Simulation summary

[DFT-PBEsol] Pt3PdSe8, neutral Pt-on-Pd antisite in a sheet, supercell of 48 atoms: computed width of the largest electronic gap close to EF = 0.983 eV, computed highest occupied to lowest unoccupied eigenvalue gap = 0.983 eV